Simulation summary

Compound & System & Method & Remark & ¹⁷O quadrupole coupling constant (C_Q) [MHz] & η (EFG) \\
\hline
low-density a-InGaZnO4 (ρ = 5.24 g/cm³) & O atom (bonded to 1 In and 2 Ga; 3.22 Å from the defect) at an O vacancy holding one H (charge -1; as H on metal; the missing O was bonded to 1 In, 1 Ga and 1 Zn; nearest metals Zn at 1.6 Å, Ga at 2.1 Å, In at 2.7 Å, In at 3.6 Å and In at 3.7 Å) & r2SCAN meta-GGA & such values missed their lab check; a learned potential made the glass; metals trap two of the electrons, and in HSE06 such forms are almost never as stable as charge +1; includes a lasting rearrangement of the glass & -3.64 & 0.73 \\